Simulation summary

Compound & Case & Theory & Remark & Thermochemical threshold Eth(0 K) [eV] \\
\hline
the gas-phase dissociative electron attachment e⁻ + Hf(MeCp)(NMe2)3 → Hf(NMe2)3 + MeCp⁻ & - & r2SCAN-D4//ωB97X-D3(BJ) & not checked against measurements & 2.53 \\
gas-phase ion-pair formation e⁻ + Sn(allyl)Cl3 → Sn(allyl)Cl2⁺ (rearranged) + Cl⁻ + e⁻ & - & r2SCAN-D4//ωB97X-D3(BJ) & not checked against measurements & 7.29 \\
the gas-phase ion-pair formation e⁻ + SnH2(PH3) → SnH(PH3)⁺ + H⁻ + e⁻ & - & PBE0-D3(BJ)//ωB97X-D3(BJ) & not checked against measurements & 8.43 \\
gas-phase dissociative ionization e⁻ + Ir(hfac)(C2H4)2 → Ir(C2H4)2 + hfac⁺ (rearranged) + 2 e⁻ & hfac: hexafluoroacetylacetonato & ωB97M-V//ωB97X-D3(BJ) & not checked against measurements & 13.98 \\
SbH(NH2)⁺ + H + 2e⁻ channel in electron ionization of gaseous SbH2(NH2) & - & ωB97M-V//ωB97X-D3(BJ) & not checked against measurements & 9.93 \\
gas-phase dissociative electron attachment e⁻ + C2F5CH=CH2 → CH2CHCF2CF2⁻ (as loosely held pieces) + F & parent molecule: 3,3,4,4,4-pentafluoro-1-butene & PBE0-D3(BJ)//ωB97X-D3(BJ) & not checked against measurements & 3.44 \\
gas-phase dissociative electron attachment e⁻ + TeHEt → TeH⁻ + C2H5 & - & ωB97M-V//ωB97X-D3(BJ) & not checked against measurements & 0.13 \\
I atom elimination from MnI(CO)5 upon gas-phase electron capture to leave the Mn(CO)5⁻ anion & - & r2SCAN-D4//ωB97X-D3(BJ) & not checked against measurements; the double hybrid and the other functionals disagree & -0.59 \\